DFT results

At the DD-r²SCAN level, C at an interstitial site in monoclinic ZrO₂ (net spin 1 μB at charge -3 and 0 μB at charge -4, in a metastable form at charge -3) (remark: one charge is never the lowest (negative U); the same atoms are lower as another defect; such barriers missed their lab check, and real ones can be far lower) shows a classical barrier for electron capture at charge state -3 (configuration-coordinate diagram) of 0.22 eV and a Marcus barrier for conduction-band electron capture by the -3 charge state of 0.11 eV.

At the DD-r²SCAN level, vanadium (V, which isn't a vacancy) on Ti's site in rutile TiO2 [P42/mnm] (net spin 1 μB at charge 0 and 2 μB at charge -1) (remark: depends on the cell's size; the host also self-traps holes; such barriers missed their lab check, and real ones can be far lower) shows a hole capture barrier Eb (classical, CCD, initial charge state q = -1) of 0.77 eV and a ΔEb for h⁺ capture (Marcus), initial charge state -1 of 0.30 eV.

At the DD-r²SCAN level, S on C's site next to a vacancy of Si in 4H-SiC [P63mc] (on the hexagonal site of Si and the quasi-cubic site of C, net spin 1 μB at charge +1 and 2 μB at charge 0) (remark: the spin is unsure; may be a broken-symmetry spin state; such barriers missed their lab check, and real ones can be far lower) shows a hole capture barrier Eb (classical, CCD, initial charge state q = 0) of 0.78 eV and a ΔEb for h⁺ capture (Marcus), initial charge state 0 of 0.91 eV.

According to HSE, the C–vacancy complex (C(O)–V(O)) in α-Al₂O₃ [R3̄c, No. 167] (net spin 1 μB at charge +1 and 0 μB at charge 0, in a metastable form at charge +1) (remark: such barriers missed their lab check, and real ones can be far lower) has a classical barrier for electron capture at charge state +1 (configuration-coordinate diagram) of 1.90 eV, a Marcus barrier for conduction-band electron capture by the +1 charge state of 1.63 eV, a hole capture barrier Eb (classical, CCD, initial charge state q = 0) of 1.45 eV and a ΔEb for h⁺ capture (Marcus), initial charge state 0 of 1.45 eV.

According to HSE, Al incorporated on the Y sublattice in bixbyite Y₂O₃ (on the Y site with 6 O neighbours at a mean 2.28 Å, net spin 1 μB at charge +1 and 0 μB at charge 0) (remark: the carrier changes its orbital on the way; such barriers missed their lab check, and real ones can be far lower) has a classical barrier for electron capture at charge state +1 (configuration-coordinate diagram) of 2.45 eV.

According to HISS, a Be monovacancy in alpha-BeO (net spin 2 μB at charge 0 and 1 μB at charge -1) (remark: the carrier changes its orbital on the way; from an extrapolated curve; such barriers missed their lab check, and real ones can be far lower) has a hole capture barrier Eb (classical, CCD, initial charge state q = -1) of 0.27 eV.

At the HSE level, P on In's site in zinc-blende InP [F-43m] (net spin 1 μB at charge +1 and 0 μB at charge 0, in a metastable form at charge 0) (remark: such barriers missed their lab check, and real ones can be far lower) shows a classical barrier for electron capture at charge state +1 (configuration-coordinate diagram) of 0.00 eV, a Marcus barrier for conduction-band electron capture by the +1 charge state of 0.00 eV, a hole capture barrier Eb (classical, CCD, initial charge state q = 0) of 1.30 eV and a ΔEb for h⁺ capture (Marcus), initial charge state 0 of 0.90 eV.

At the r²SCAN level, the Al–vacancy complex (Al(Ga)–V(O)) in beta-Ga₂O₃ [C2/m, No. 12] (on the Ga site with 6 O neighbours at a mean 2.00 Å and the O site with 3 Ga neighbours at a mean 1.87 Å, net spin 1 μB at charge +1 and 0 μB at charge 0, in a metastable form at charge +1) (remark: one charge is never the lowest (negative U); the pair isn't bound at some charges; such barriers missed their lab check, and real ones can be far lower) shows a classical barrier for electron capture at charge state +1 (configuration-coordinate diagram) of 0.07 eV and a Marcus barrier for conduction-band electron capture by the +1 charge state of 0.09 eV.

At the HSE level, the N–vacancy complex (N(O)–V(Zn)) in ZnGaInO₄ [P2/m, No. 10] (with its cations ordered, on the O site with 3 In + 1 Zn neighbours at a mean 2.12 Å, and after taking an electron on the O site with 2 Ga + 2 Zn neighbours at a mean 1.99 Å, net spin 0 μB at charge +3 and 1 μB at charge +2) (remark: it has rearranged away from the named sites; the same atoms are lower as another defect; such barriers missed their lab check, and real ones can be far lower) shows a hole capture barrier Eb (classical, CCD, initial charge state q = +2) of 0.01 eV.

According to HISS, the Ba–vacancy complex (Ba(Hf)–V(O)) in m-HfO₂ (on the O site with 3 Hf neighbours at a mean 2.08 Å, net spin 1 μB at charge -1 and 0 μB at charge -2) (remark: such barriers missed their lab check, and real ones can be far lower) has a classical barrier for electron capture at charge state -1 (configuration-coordinate diagram) of 0.01 eV and a Marcus barrier for conduction-band electron capture by the -1 charge state of 0.02 eV.

At the r²SCAN level, the Al–Zr complex (Al(Si)–Zr(Si)) in alpha-quartz SiO₂ (net spin 2 μB at charge +1 and 1 μB at charge 0, in a metastable form at charge 0) (remark: it has rearranged away from the named sites; the same atoms are lower as another defect; one vibration describes it poorly; one charge would lose its carrier to a band; from an extrapolated curve; such barriers missed their lab check, and real ones can be far lower) shows a hole capture barrier Eb (classical, CCD, initial charge state q = 0) of 2.06 eV.

According to HSE, N incorporated on the O sublattice in ordered Hf₀.₅Zr₀.₅O₂ [Pc, No. 7] (on the O site with 1 Hf + 2 Zr neighbours at a mean 2.11 Å, net spin 0 μB at charge +3 and 1 μB at charge +2, in a metastable form at charge +2) (remark: it has rearranged away from the named sites; a lower electronic state was found; the carrier changes its orbital on the way; one vibration describes it poorly; the host also self-traps holes; such barriers missed their lab check, and real ones can be far lower) has a hole capture barrier Eb (classical, CCD, initial charge state q = +2) of 0.16 eV and a ΔEb for h⁺ capture (Marcus), initial charge state +2 of 0.12 eV.

At the HSE level, W at an interstitial site in zincblende GaAs [F4̄3m, No. 216] (net spin 3 μB at charge +3 and 2 μB at charge +2) (remark: from an extrapolated curve; such barriers missed their lab check, and real ones can be far lower) shows a classical barrier for electron capture at charge state +3 (configuration-coordinate diagram) of 1.69 eV.

At the DD-r²SCAN level, Al on Si's site next to a vacancy of N in beta-Si3N4 [P63/m] (on the N site with 3 Si neighbours at a mean 1.73 Å, net spin 0 μB at charge 0 and 1 μB at charge -1) (remark: from an extrapolated curve; such barriers missed their lab check, and real ones can be far lower) shows a classical barrier for electron capture at charge state 0 (configuration-coordinate diagram) of 0.56 eV.

At the HISS level, the Ca–H complex (Ca(Al)–Hᵢ) in w-AlN (net spin 0 μB at charge 0 and 1 μB at charge -1, in a metastable form at charge -1) (remark: one charge is never the lowest (negative U); one vibration describes it poorly; the carrier changes its orbital on the way; from an extrapolated curve; such barriers missed their lab check, and real ones can be far lower) shows a classical barrier for electron capture at charge state 0 (configuration-coordinate diagram) of 0.48 eV, a Marcus barrier for conduction-band electron capture by the 0 charge state of 0.53 eV and a ΔEb for h⁺ capture (Marcus), initial charge state -1 of 0.91 eV.

According to HSE, Cu incorporated on the Ti sublattice in tetragonal TiSrO₃ [I4/mcm, No. 140] (net spin 1 μB at charge 0 and 2 μB at charge -1, in a metastable form at charge 0) (remark: may be a broken-symmetry spin state; the carrier changes its orbital on the way; depends on the cell's size; may include a distortion of the host itself; from an extrapolated curve; such barriers missed their lab check, and real ones can be far lower) has a classical barrier for electron capture at charge state 0 (configuration-coordinate diagram) of 1.00 eV and a hole capture barrier Eb (classical, CCD, initial charge state q = -1) of 0.15 eV.

At the HISS level, the Al–Al complex (Al(Ge)–Al(Ge)) in diamond-cubic Ge (net spin 0 μB at charge 0 and 1 μB at charge -1) (remark: a lower electronic state was found; the pair isn't bound at some charges; the carrier changes its orbital on the way; from an extrapolated curve; such barriers missed their lab check, and real ones can be far lower) shows a classical barrier for electron capture at charge state 0 (configuration-coordinate diagram) of 0.29 eV.

At the HISS level, N incorporated on the O sublattice in hexagonal La₂O₃ (net spin 1 μB at charge +2 and 0 μB at charge +1) (remark: one charge is never the lowest (negative U); the host also self-traps holes; such barriers missed their lab check, and real ones can be far lower) shows a hole capture barrier Eb (classical, CCD, initial charge state q = +1) of 0.35 eV and a ΔEb for h⁺ capture (Marcus), initial charge state +1 of 0.33 eV.

At the DD-r²SCAN level, Au on Sn's site in rutile SnO2 [P42/mnm] (net spin 1 μB at charge 0 and 2 μB at charge -1) (remark: the spin is unsure; from an extrapolated curve; such barriers missed their lab check, and real ones can be far lower) shows a hole capture barrier Eb (classical, CCD, initial charge state q = -1) of 1.06 eV.

At the DD-r²SCAN level, the In–N complex (In(Ga)–Nᵢ) in wurtzite GaN (net spin 1 μB at charge 0 and 0 μB at charge -1) (remark: the pair isn't bound at some charges; such barriers missed their lab check, and real ones can be far lower) shows a classical barrier for electron capture at charge state 0 (configuration-coordinate diagram) of 0.00 eV, a Marcus barrier for conduction-band electron capture by the 0 charge state of 0.00 eV, a hole capture barrier Eb (classical, CCD, initial charge state q = -1) of 1.97 eV and a ΔEb for h⁺ capture (Marcus), initial charge state -1 of 1.12 eV.

At the HISS level, a native Si interstitial in c-Si (net spin 0 μB at charge +2 and 1 μB at charge +1) (remark: one charge is never the lowest (negative U); such barriers missed their lab check, and real ones can be far lower) shows a hole capture barrier Eb (classical, CCD, initial charge state q = +1) of 0.13 eV.

At the DD-r²SCAN level, the Ti–vacancy complex (Ti(In)–V(In)) in bixbyite In₂O₃ (on the In site with 6 O neighbours at a mean 2.18 Å and the In site with 6 O neighbours at a mean 2.19 Å, net spin 2 μB at charge +2 and 1 μB at charge +1) (remark: the same atoms are lower as another defect; such barriers missed their lab check, and real ones can be far lower) shows a classical barrier for electron capture at charge state +2 (configuration-coordinate diagram) of 0.33 eV and a Marcus barrier for conduction-band electron capture by the +2 charge state of 0.38 eV.

According to DD-r²SCAN, Ti incorporated on the Zn sublattice in zincblende ZnSe [F4̄3m, No. 216] (net spin 1 μB at charge +1 and 2 μB at charge 0) (remark: such barriers missed their lab check, and real ones can be far lower) has a classical barrier for electron capture at charge state +1 (configuration-coordinate diagram) of 0.88 eV, a Marcus barrier for conduction-band electron capture by the +1 charge state of 0.82 eV, a hole capture barrier Eb (classical, CCD, initial charge state q = 0) of 1.06 eV and a ΔEb for h⁺ capture (Marcus), initial charge state 0 of 0.96 eV.

According to r²SCAN, Bi incorporated on the B sublattice in cubic BAs [F4̄3m, No. 216] (net spin 1 μB at charge +1 and 0 μB at charge 0) (remark: such barriers missed their lab check, and real ones can be far lower) has a hole capture barrier Eb (classical, CCD, initial charge state q = 0) of 0.56 eV.